Computed values

Mo(NH3)⁻ + CO channel of dissociative attachment to Mo(CO)(NH3) in the gas phase by B2GP-PLYP-D3(BJ)//ωB97X-D3(BJ) (remark: not checked against measurements; spin-contaminated) => 0 K thermochemical threshold energy 1.05 eV
gas-phase dissociative ionization e⁻ + ZnMeCl → ZnCl⁺ + CH3 + 2 e⁻ by r²SCAN-D4//ωB97X-D3(BJ) (remark: not checked against measurements) => 0 K thermochemical threshold energy 12.14 eV
gas-phase electron-impact dissociative ionization e + BCl2I → BCl2⁺ + I + 2e by CCSD(T)//ωB97X-D3(BJ) (remark: not checked against measurements) => 0 K thermochemical threshold energy 10.70 eV
TiO⁻ formation by electron attachment to gas-phase TiOCl with loss of a neutral chlorine atom by r²SCAN-D4//ωB97X-D3(BJ) (remark: not checked against measurements) => 0 K thermochemical threshold energy 3.62 eV
gas-phase dissociative ionization e⁻ + SiMe2(OSiMe3)2 → (CH3)3SiOSi(CH3)2OSi(CH2)(CH3)2 + H⁺ + 2 e⁻, parent molecule: octamethyltrisiloxane by ωB97M-V//ωB97X-D3(BJ) (remark: not checked against measurements) => 0 K thermochemical threshold energy 17.76 eV
gas-phase dissociative ionization e⁻ + AlMePh → AlPh + CH3⁺ + 2 e⁻ by CCSD(T)//ωB97X-D3(BJ) (remark: not checked against measurements) => 0 K thermochemical threshold energy 11.65 eV
ionizing electron–RhH(PF3) collision in the gas phase that yields the RhH cation, a neutral PF3 fragment and 2 free electrons by PBE0-D3(BJ)//ωB97X-D3(BJ) (remark: not checked against measurements) => 0 K thermochemical threshold energy 10.57 eV
dissociative attachment process e + VH4 → H⁻ + VH3 in the gas phase by B2GP-PLYP-D3(BJ)//ωB97X-D3(BJ) (remark: not checked against measurements) => 0 K thermochemical threshold energy 1.11 eV
dissociative electron attachment to gas-phase SnH(NH2) forming NH2⁻ and SnH by PBE0-D3(BJ)//ωB97X-D3(BJ) (remark: not checked against measurements) => 0 K thermochemical threshold energy 2.57 eV
the gas-phase dissociative electron attachment e⁻ + Al(C5Me5) → Al⁻ + C5Me5 by PBE0-D3(BJ)//ωB97X-D3(BJ) (remark: not checked against measurements) => 0 K thermochemical threshold energy 3.23 eV
the gas-phase dissociative ionization e⁻ + Hf(NMe2)3(OH) → Hf(NMe2)2(OH)⁺ + NMe2 + 2 e⁻ by B2GP-PLYP-D3(BJ)//ωB97X-D3(BJ) (remark: not checked against measurements) => 0 K thermochemical threshold energy 9.68 eV
gas-phase dissociative ionization e⁻ + Te(tBu)F → TeF⁺ + tBu + 2 e⁻ by CCSD(T)//ωB97X-D3(BJ) (remark: not checked against measurements) => 0 K thermochemical threshold energy 11.29 eV
gas-phase ion-pair formation e⁻ + Si(OMe)3(O2CH) → Si(OMe)3⁺ + O2CH⁻ + e⁻ by r²SCAN-D4//ωB97X-D3(BJ) (remark: not checked against measurements) => 0 K thermochemical threshold energy 8.05 eV
the gas-phase dissociative electron attachment e⁻ + InHFCl → InFCl⁻ + H by ωB97M-V//ωB97X-D3(BJ) (remark: not checked against measurements) => 0 K thermochemical threshold energy -0.34 eV
formation of the InF⁺/O⁻ ion pair in electron collisions with free InOF molecules by B2GP-PLYP-D3(BJ)//ωB97X-D3(BJ) (remark: not checked against measurements) => 0 K thermochemical threshold energy 10.67 eV
O⁺ fragment ion production via e⁻ + RuO2(OH)2 → RuO(OH)2 + O⁺ + 2e⁻ in the gas phase by PBE0-D3(BJ)//ωB97X-D3(BJ) (remark: not checked against measurements; a ground state's spin is unsure) => 0 K thermochemical threshold energy 17.77 eV
the gas-phase dissociative electron attachment e⁻ + SiMe2Cl2 → SiMeCl2⁻ + CH3 by B2GP-PLYP-D3(BJ)//ωB97X-D3(BJ) (remark: not checked against measurements) => 0 K thermochemical threshold energy 1.78 eV
gas-phase ion-pair formation e⁻ + SnMe3Ph → SnMe2Ph⁺ + CH3⁻ + e⁻ by B2GP-PLYP-D3(BJ)//ωB97X-D3(BJ) (remark: not checked against measurements) => 0 K thermochemical threshold energy 9.00 eV
gas-phase dissociative ionization e⁻ + YEtCl2 → YEtCl + Cl⁺ + 2 e⁻ by r²SCAN-D4//ωB97X-D3(BJ) (remark: not checked against measurements) => 0 K thermochemical threshold energy 18.56 eV
gas-phase dissociative ionization e⁻ + WOF4(NHMe2) → WOF3(NHMe2) + F⁺ + 2 e⁻ by B2GP-PLYP-D3(BJ)//ωB97X-D3(BJ) (remark: not checked against measurements) => 0 K thermochemical threshold energy 22.39 eV
gas-phase dissociative electron attachment e⁻ + TaO(OMe)2 → Ta(OMe)2 + O⁻ by B2GP-PLYP-D3(BJ)//ωB97X-D3(BJ) (remark: not checked against measurements; a ground state's spin is unsure) => 0 K thermochemical threshold energy 6.42 eV
dissociative electron ionisation of isolated Ga(NH3) (products: Ga, NH3⁺, 2 e⁻) by r²SCAN-D4//ωB97X-D3(BJ) (remark: not checked against measurements) => 0 K thermochemical threshold energy 10.36 eV
the gas-phase ion-pair formation e⁻ + SnF(OH)2 → SnF(OH)⁺ + OH⁻ + e⁻ by PBE0-D3(BJ)//ωB97X-D3(BJ) (remark: not checked against measurements) => 0 K thermochemical threshold energy 10.18 eV
formation of the InHF⁺/Cl⁻ ion pair in electron collisions with free InHFCl molecules by r²SCAN-D4//ωB97X-D3(BJ) (remark: not checked against measurements) => 0 K thermochemical threshold energy 8.07 eV
the gas-phase ion-pair formation e⁻ + Rh(acac)(cod) → Rh(cod)⁺ + acac⁻ + e⁻, acac: acetylacetonato, cod: 1,5-cyclooctadiene by B2GP-PLYP-D3(BJ)//ωB97X-D3(BJ) (remark: not checked against measurements) => 0 K thermochemical threshold energy 7.65 eV
formation of the Si(OH)3⁺/Cl⁻ ion pair in electron collisions with free SiCl(OH)3 molecules by CCSD(T)//ωB97X-D3(BJ) (remark: not checked against measurements) => 0 K thermochemical threshold energy 8.27 eV
loss of neutral Ir(OAc) on electron ionization of gaseous Ir(OAc)2 to leave a rearranged OAc⁺ cation and 2 free electrons by r²SCAN-D4//ωB97X-D3(BJ) (remark: not checked against measurements; a ground state's spin is unsure) => 0 K thermochemical threshold energy 12.94 eV
the gas-phase dissociative electron attachment e⁻ + W(CO)2(NH3) → W(CO)2⁻ + NH3 by PBE0-D3(BJ)//ωB97X-D3(BJ) (remark: not checked against measurements) => 0 K thermochemical threshold energy -0.11 eV
loss of neutral SiH3 on electron ionization of gas-phase Zn(SiH3) to leave Zn⁺ and 2 free electrons by B2GP-PLYP-D3(BJ)//ωB97X-D3(BJ) (remark: not checked against measurements) => 0 K thermochemical threshold energy 9.88 eV
formation of the GeHCl2⁺/H⁻ ion pair in electron collisions with free GeH2Cl2 molecules by B2GP-PLYP-D3(BJ)//ωB97X-D3(BJ) (remark: not checked against measurements) => 0 K thermochemical threshold energy 10.99 eV
gas-phase dissociative ionization e⁻ + SiCpH2 → SiH2 + Cp⁺ + 2 e⁻ by CCSD(T)//ωB97X-D3(BJ) (remark: not checked against measurements) => 0 K thermochemical threshold energy 10.44 eV
the gas-phase ion-pair formation e⁻ + AsClBr → AsBr⁺ + Cl⁻ + e⁻ by B2GP-PLYP-D3(BJ)//ωB97X-D3(BJ) (remark: not checked against measurements) => 0 K thermochemical threshold energy 8.26 eV